NiCu3 in Pmmm, (110) surface, 4.1 Å film by DFT-PBE => work function 4.9 eV
WSe2, Nb substituting for W in a sheet, 14.3% Nb by DFT-r2SCAN => work function 5.4 eV
orthorhombic molybdenum nickel boride (010) surface, t_film = 4.5 Å by DFT-r2SCAN => work function 5.0 eV
TiBr3 (titanium tribromide), freestanding sheet by DFT-PBE => work function 5.0 eV